Calculated properties

the Zr$_2$InN(0001)/Cr$_2$AlC(0001) interface was studied in r²SCAN+rVV10, where its W$_{sep}$ equals 4.95 J/m2, its minimum distance across the interface d$_{min}$ equals 2.65 Å and its work function difference (Zr$_2$InN minus Cr$_2$AlC) equals -0.170 eV.